Simulation summary

crystal, symmetry, functional, result, lab value
Sr2Pd3Bi4, I4/mmm, r²SCAN+rVV10, imaginary dielectric function ε_2 (interband only) at 0.5 eV 62; imaginary dielectric function ε_2 (interband only) at 0.75 eV 45; imaginary dielectric function ε_2 (interband only) at 1 eV 34; imaginary dielectric function ε_2 (interband only) at 1.25 eV 28; imaginary dielectric function ε_2 (interband only) at 1.5 eV 18; imaginary dielectric function ε_2 (interband only) at 2 eV 8.8, -
Li4Mn3V(PO4)4, Pm, r²SCAN+U, energy separation between the spin-up and spin-down valence band maxima 1.65 eV; conduction band edge splitting ΔE_c between spin channels 0.04 eV, -
BiHgN, P-1, r²SCAN+rVV10, density of states at the Fermi energy including spin-orbit interaction 0.26 per eV per atom, -
CsSrCuBr4, P2_1/m, r²SCAN+rVV10, average electron effective mass 0.35 m_e, -
Mg8CuZn2, C2/m, r²SCAN, imaginary dielectric function ε_2 (interband only) at 3 eV 5.0; imaginary dielectric function ε_2 (interband only) at 5 eV 1.3, -
K4PaNp3O12, C2/m, r²SCAN, hole effective mass along c 17 m_e, -
PbVWO6, C2, r²SCAN+U, m_e* (20° from a*) 4.2 m_e; electron m* (∥ b) 4.5 m_e; electron effective mass at 20° from the c axis 7.0 m_e, -
NbCoRuIn, F-43m, r²SCAN, unscreened Drude plasma energy 2.69 eV; lowest-energy plasmon 14.59 eV; solar energy absorption of an opaque layer 47 %; light transmittance τ_v of a 10 nm layer 14 %; absorptive part ε_2 of the interband dielectric function averaged from 800 to 2500 nm 21, -
Rb3SrMn2F9, P-3m1, r²SCAN+U, nearest-neighbour bond length d(Mn–F) 2.10 angstrom; nearest-neighbour bond length d(Sr–F) 2.35 angstrom; nearest-neighbour bond length d(Rb–F) 3.02 angstrom, -
Sr6TeSe3S2, C2/m, r²SCAN+rVV10, V_zz at the Te nucleus 2.92 ×10²¹ V/m²; tellurium electric field gradient (EFG) asymmetry parameter 0.42; V_zz at the S nucleus -0.38 ×10²¹ V/m²; sulfur electric field gradient (EFG) asymmetry parameter 0.83; magnitude of e²qQ/h at the S site 0.646 MHz; highest nuclear quadrupole resonance frequency of sulfur 0.358 MHz, -
ScIr6Al5, Immm, r²SCAN, density of states at the Fermi energy including spin-orbit interaction 0.16 per eV per atom; cohesive energy E_c including the spin-orbit interaction 6.05 eV atom⁻¹, -
Y11Mg9Ni4, Cmmm, r²SCAN, "number of electrons in occupied 4d states per Y atom 2.4; yttrium 4d band centre (filled states only, Fermi level at zero) -1.38 eV; number of electrons in occupied 3d states per Ni atom 8.9; nickel 3d band centre (filled states only, Fermi level at zero) -1.81 eV", -
AgPtTeO6, C2/c, HSE, calculated energy gap 1.28 eV, -
Hg2OsF8, P-1, r²SCAN, average net Bader charge per Hg atom 1.33 e; average net Bader charge per Os atom 2.41 e; average net Bader charge per F atom -0.63 e, -
Ta6VW, I4/mmm, r²SCAN, ⟨V_Bader⟩(Ta) 17.6 Å³; ⟨V_Bader⟩(V) 12.3 Å³; ⟨V_Bader⟩(W) 20.8 Å³, -
La2PdCu5, Cmcm, r²SCAN, reflectivity at 450 nm 50 %; reflectivity at 550 nm 48 %; reflectivity at 633 nm 58 %; reflectivity at 650 nm 60 %, -
In5Te6, C2/m, r²SCAN+rVV10, K_0 44 GPa, -
TiCu8, I4/mmm, r²SCAN, K_0 157 GPa, -
K2MgZnF6, P4/mmm, r²SCAN, ΔE_hull 1 meV/atom; cohesive energy 4.22 eV atom⁻¹; D_calc 3.62 g/cm3, -
La2NiGeO6, P2_1/c, r²SCAN+U, density-of-states mass of conduction electrons 2.9 m_e; CB effective density of states at 300 K 1.2e+20 cm⁻³; energy separation to the next conduction band of the same spin 0.14 eV; hole effective mass m_h* 1.4 m_e; density of states effective mass of holes 2.6 m_e; effective valence band density of states (300 K) 1e+20 cm⁻³, -
NaPd4As3, Imm2, r²SCAN, Drude plasma frequency 4.01 eV; r.m.s. Fermi speed 5.07 ×10⁵ m/s; bulk resistivity × electron mean free path 16.3 ×10⁻¹⁶ Ω m²; lowest free-carrier plasma energy 3.37 eV; maximum plasma frequency 4.59 eV; electrical resistivity times electron mean free path (ρ·λ) for transport along the best axis 12.6 ×10⁻¹⁶ Ω m², -
iron monosilicide (FeSi), Pm-3m, HSE, calculated energy gap 0.00 eV, "FeSi (cubic): band gap = 0.06 eV (approximate, at or below 100 K; gap disappears on warming)"
NaInOSe, Pmc2_1, r²SCAN, mean atomic volume 23.1 Å^3/atom, -
Ba2Zn4Ga3Ge, P-4m2, r²SCAN, width of the hyperbolic frequency range 0.00 eV; absorptive part ε_2 of the interband dielectric function averaged from 800 to 2500 nm 29, -